{"compound": "interstitial C in the Ta(110) subsurface", "system": "C in its lowest-energy position at depths up to 2.15 Å, 1.6 atoms nm⁻²", "method": "r2SCAN+rVV10 on rescaled rev-vdW-DF2 geometries", "remark": "the same calculation in rev-vdW-DF2 missed its lab check on pure metals", "carbon absorption energy from CH₄ gas with release of 2 H₂ to the gas phase (positive = endothermic) [eV]": 0.04, "relative energy (on-surface carbon taken as zero) [eV]": 0.08}
{"compound": "amorphous InGaZnO4 of low density (5.53 g/cm³)", "system": "O atom (neighbours Ga at 1.81 Å (which has 4 O), Zn at 1.99 Å (4 O), In at 2.06 Å (4 O); 1.8 Å from the defect) at an O vacancy (charge +2; the missing O was bonded to 3 In and 1 Ga; nearest metals Ga at 2.1 Å, In at 2.4 Å, In at 2.4 Å, In at 2.6 Å and In at 3.1 Å), 1 eV broadening, energy scale calibrated to ZnO's measured peak", "method": "r2SCAN with half a core hole", "remark": "such values missed their lab check; a learned potential made the glass", "oxygen K-edge photoabsorption onset (defined by σ reaching 0.25 Mb) [eV]": 531.64, "center of gravity of the O K-edge absorption from 528 to 548 eV [eV]": 538.82, "O K-edge XANES peak energy (peak 1 of 2) [eV]": 535.9, "O K-edge absorption peak energy (2nd of 2 peaks) [eV]": 543.1}